Calculated properties

With r2SCAN+rVV10, we obtain for SnCdCu2Te2Se2(001) surface (Fmm2) a surface energy of 0.40 J/m2.
With r2SCAN, we obtain for Sn7Be8SiAs12P4(100) surface (P1) (remark: perhaps lowered by a distortion) a surface energy of 0.95 J/m2.
Calculations on PdNi3Si4 (P2_1/m) with r2SCAN yield a shear modulus of 81 GPa and a Young's modulus of 211 GPa.
With r2SCAN+rVV10, we obtain for ZnCd3Te4(110) surface (I-42m) a semilocal electron affinity of 4.05 eV and a semilocal ionisation energy of 5.45 eV.
With r2SCAN, we obtain for ReDyB4 (Pbam) an energy of formation of -0.66 eV/atom.
Calculations on Ti5Na4O12 (C2/m) with r2SCAN yield a bulk modulus of 76 GPa.
Calculations on Sc2LaO4 (Cmcm) with r2SCAN+rVV10 yield a shear modulus of 90 GPa and a Young's modulus of 230 GPa.
With r2SCAN+rVV10, we obtain for Sc5Ga2Sb (I4/mcm) a net moment of 0.26 μB/atom.